DFT-r2SCAN predicts that Zn-site Ta in chalcopyrite zinc tin arsenide (10% Ta-doped) has a net spin moment of the cell of 1.074 μB and a largest spin moment on one atom of 0.543 μB.